{"formula": "scheelite-type NdAsO4", "xc": "r2SCAN meta-GGA", "highest polar longitudinal frequency [cm-1]": 890}
{"formula": "K2FeF4", "sg": "I4/mmm", "xc": "r2SCAN+U and HSE06", "highest polar longitudinal frequency [cm-1]": 484}
{"formula": "Al4(P2S6)3", "sg": "C2", "xc": "r2SCAN and r2SCAN+rVV10", "highest polar longitudinal frequency [cm-1]": 638}
{"formula": "TlAgV2O6", "sg": "C2/c", "xc": "r2SCAN meta-GGA", "highest polar longitudinal frequency [cm-1]": 961}
{"formula": "BaS2", "sg": "Immm", "xc": "r2SCAN and r2SCAN+rVV10", "highest polar longitudinal frequency [cm-1]": 233}
{"formula": "BaAs2P", "sg": "C2/m", "xc": "r2SCAN and r2SCAN+rVV10", "highest polar longitudinal frequency [cm-1]": 339}
{"formula": "BaCaAuBi", "sg": "F-43m", "xc": "r2SCAN and r2SCAN+rVV10", "highest polar longitudinal frequency [cm-1]": 143}
{"formula": "vacancy-ordered double perovskite Cs2SnBr6", "xc": "r2SCAN and r2SCAN+rVV10", "highest polar longitudinal frequency [cm-1]": 229}
{"formula": "Sr3TeSe2", "sg": "P-3m1", "xc": "r2SCAN and r2SCAN+rVV10", "highest polar longitudinal frequency [cm-1]": 194}
{"formula": "Ba7Nb3O15", "sg": "P1", "xc": "r2SCAN and HSE06", "highest polar longitudinal frequency [cm-1]": 800}
{"formula": "CsLaP4O12", "sg": "P21", "xc": "r2SCAN meta-GGA", "highest polar longitudinal frequency [cm-1]": 1341}
{"formula": "BaSnOTe", "sg": "Pnma", "xc": "r2SCAN and r2SCAN+rVV10", "highest polar longitudinal frequency [cm-1]": 576}
{"formula": "PrIn2Cl5", "sg": "Pnma", "xc": "r2SCAN and r2SCAN+rVV10", "highest polar longitudinal frequency [cm-1]": 252}
{"formula": "Sr2CuO2(CO3)", "sg": "I4/m", "xc": "r2SCAN and HSE06", "highest polar longitudinal frequency [cm-1]": 1580}
{"formula": "Li2C2N8·2H2O", "sg": "P-1", "xc": "r2SCAN and r2SCAN+rVV10", "highest polar longitudinal frequency [cm-1]": 3325}
{"formula": "LuBiO3", "sg": "Pnma", "xc": "r2SCAN meta-GGA", "highest polar longitudinal frequency [cm-1]": 595}